Simulation summary

formula; case; theory; remark; log₁₀[P/(mol m⁻¹ s⁻¹ Pa⁻¹)] for the dilute gas at 25 °C, 2-cell median; log₁₀[P/(mol m⁻¹ s⁻¹ Pa⁻¹)] for the dilute gas at 200 °C, 2-cell median; log₁₀[P/(mol m⁻¹ s⁻¹ Pa⁻¹)] for the dilute gas at 400 °C, 2-cell median
MgAl₂O₄ in non-crystalline form; one H2O molecule; transition-state theory on r2SCAN on r2SCAN+rVV10 geometries; "not checked against measurements; a learned potential made the glass; for the intact gas, which may also react with the glass; may be too low, as a cell with no path isn't counted; uncertain by an order of magnitude or more; a real film may be far more permeable; in some cells the gas reacts beyond the saddle"; -57.9; -42.6; -34.9